According to PBE0-D3(BJ)//ωB97X-D3(BJ), gaseous Mn(CO)3 (name: tricarbonylmanganese) (remark: not checked against measurements) has a vertical IE of 7.09 eV and an electron affinity (vertical) of 1.10 eV.
At the r2SCAN+rVV10 level, the band of the symmetric N-H stretch of hydrogen-bonded NH2 bonded to Si (one mode per cell) at the reacting site after the step N-H* + MoCl5 → N-MoCl4* + HCl on (0001) surface of β-Si3N4 bearing 6.0 NH2 and 6.0 NH per square nanometer (1.5 nm² cell) (remark: the product may have lower forms) shows an average length of the stretching bonds of 1.014 Å, a Cartesian force constant of the bonded pair projected onto the bond axis of 40.6 eV/Å² and a hydrogen-bond length from H to Cl or N of 2.42 Å.